First-principles data

With PET-OMat-S (machine-learned potential), we obtain for the (11-20) surface of NaCd4P3 [R-3m] (6.5 Å film) a surface energy of 0.50 J/m^2.
With PBEsol, we obtain for the (100) surface plane of CCuN₂ [Cmcm, no. 63] (7.4 Å thick film) a surface energy of 0.72 J/m^2.
With PBEsol, we obtain for the (100) surface of SrLa4Te5 [I4/mmm] (4.5 Å film) a surface energy of 0.77 J/m^2.
Calculations on the (010) surface plane of Ba₂Br₂CN₂ [C2/m, no. 12] (11.5 Å thick film) with PBEsol yield a surface energy of 0.34 J/m^2.
With HSE06, we obtain for the (100) surface plane of Ag₂Se₃Si [Cmc2₁, no. 36] (18.0 Å thick film) a surface energy of 0.09 J/m^2.
Calculations on the (100) surface plane of Ga₂InP₃ [C2, no. 5] (17.7 Å thick film) with HISS+SOC (remark: doubtful: it includes the strain energy of another functional's geometry) yield a surface energy of 0.86 J/m^2.
Calculations on the (010) surface plane of IrPTe [Pca2₁, no. 29] (6.1 Å thick film) with SCAN+rVV10 (remark: doubtful: it includes the strain energy of another functional's geometry) yield a surface energy of 1.08 J/m^2.
Calculations on the (100) surface plane of SScSe [P-1, no. 2] (7.4 Å thick film) with HSE12 (remark: doubtful: it includes the strain energy of another functional's geometry) yield a surface energy of 0.68 J/m^2.
Calculations on the (100) surface plane of AgI₂Rb [I-4m2, no. 119] (9.0 Å thick film) with PBEsol yield a surface energy of 0.15 J/m^2.
With PBEsol, we obtain for the (110) surface plane of N₄V₃W₃ [P4mm, no. 99] (8.2 Å thick film) a surface energy of 1.81 J/m^2.
With SCAN+rVV10, we obtain for the (11-20) surface plane of Li₂Na₂P₂Sr [R-3m, no. 166] (6.6 Å thick film) (remark: doubtful: it includes the strain energy of another functional's geometry) a surface energy of 0.87 J/m^2.
With MACE-MPA-0 (machine-learned potential), we obtain for the (100) surface plane of BiNOTh₂ [I-4m2, no. 119] (8.1 Å thick film) a surface energy of 1.05 J/m^2.
Calculations on the (10-10) surface plane of In₃Ir₂Mg₃Rh [P-62m, no. 189] (13.2 Å thick film) with HSE06 (remark: doubtful: it includes the strain energy of another functional's geometry) yield a surface energy of 1.36 J/m^2.
With PBEsol, we obtain for the (100) surface plane of NiS₈Zr₄ [C2/m, no. 12] (4.2 Å thick film) a surface energy of 1.18 J/m^2.
Calculations on the (11-20) surface plane of Li₂N₂U [P-3m1, no. 164] (8.6 Å thick film) with HSE06 (remark: doubtful: it includes the strain energy of another functional's geometry) yield a surface energy of 1.17 J/m^2.
With MACE-MPA-0 (machine-learned potential), we obtain for the (10-10) surface plane of AlPt₂Y [P6₃/mmc, no. 194] (11.2 Å thick film) a surface energy of 1.68 J/m^2.
Calculations on the (100) surface of In3GaAl2N6 [C2] (5.0 Å film) with rev-vdW-DF2 (remark: doubtful: it includes the strain energy of another functional's geometry) yield a surface energy of 1.97 J/m^2.
Calculations on the (10-10) surface plane of Au₂Cu₃In [P-62m, no. 189] (12.7 Å thick film) with r2SCAN (remark: doubtful: the cells may differ in a second way, such as a distortion that only some of them made, so their differences needn't come from the stated change) yield a surface energy of 1.00 J/m^2.
Calculations on the (11-20) surface plane of CHf₆N₂ [P-31m, no. 162] (11.1 Å thick film) with HSE06 (remark: doubtful: it includes the strain energy of another functional's geometry) yield a surface energy of 2.65 J/m^2.
With r2SCAN+D4+SOC, we obtain for the (001) surface plane of KRbS [Pnma, no. 62] (9.4 Å thick film) (remark: doubtful: it includes the strain energy of another functional's geometry) a surface energy of 0.31 J/m^2.
With SevenNet-l3i5 (machine-learned potential), we obtain for the (010) surface plane of HfSc₄Y [Amm2, no. 38] (9.8 Å thick film) a surface energy of 1.02 J/m^2.
Calculations on the (010) surface plane of Ge₆NiY₂ [Amm2, no. 38] (7.9 Å thick film) with PBEsol yield a surface energy of 1.16 J/m^2.
With HSE12s, we obtain for the (100) surface plane of CaNb₂O₆Sr [I-42m, no. 121] (8.4 Å thick film) (remark: doubtful: it includes the strain energy of another functional's geometry) a surface energy of 1.35 J/m^2.
With HSE06, we obtain for the (10-10) surface plane of BaO₃Pd [P6₃mc, no. 186] (9.8 Å thick film) a surface energy of 0.48 J/m^2.
With optPBE-vdW, we obtain for the (101) surface plane of La₂O₅Re [I4/m, no. 87] (9.9 Å thick film) (remark: doubtful: it includes the strain energy of another functional's geometry) a surface energy of 1.23 J/m^2.
Calculations on the (010) surface plane of BiO₄Y [C2/c, no. 15] (16.6 Å thick film) with HSE06 yield a surface energy of 1.22 J/m^2.
Calculations on the (110) surface plane of MoW₂ [I4/mmm, no. 139] (11.1 Å thick film) with EAM (force field) yield a surface energy of 2.43 J/m^2.
Calculations on the (101) surface plane of Al₃Zr₅ [I4/mcm, no. 140] (9.6 Å thick film) with r2SCAN yield a surface energy of 1.77 J/m^2.
With PBEsol, we obtain for the (001) surface plane of PtPu [Cmcm, no. 63] (4.2 Å thick film) a surface energy of 1.40 J/m^2.
With LDA, we obtain for the (100) surface plane of O₄Pb₃ [Pbam, no. 55] (10.2 Å thick film) (remark: doubtful: it includes the strain energy of another functional's geometry) a surface energy of 0.37 J/m^2.
With HSE06, we obtain for the (111) surface plane of Hf₆In₂S [Fm-3m, no. 225] (5.3 Å thick film) (remark: doubtful: it includes the strain energy of another functional's geometry) a surface energy of 1.96 J/m^2.
Calculations on the (11-20) surface plane of MnO₆PbTe [P312, no. 149] (5.1 Å thick film) with MACE-MPA-0 (machine-learned potential) (remark: not the ground state) yield a surface energy of 0.85 J/m^2.